Calculated properties

crystal & case & theory & remark & result \\
\hline
H/Si(001)-(2×1) & band of the bend of SiH bonded to two Si and Sn (the lower in wavenumber of 2 such; one mode per cell) at the reacting site before the step H* + H* → H2(g) (at neighbouring atoms of two dimers in one row (Si-H and Sn-H)), 2.4 nm² cell & rev-vdW-DF2 & - & harmonic wavenumber 551 cm-1 \\
CHCO* dissociation to CHC* + O* at the (100) surface of iridium & - & RPBE//rev-vdW-DF2 & not checked against measurements & reaction energy (each species adsorbed separately) 0.21 eV \\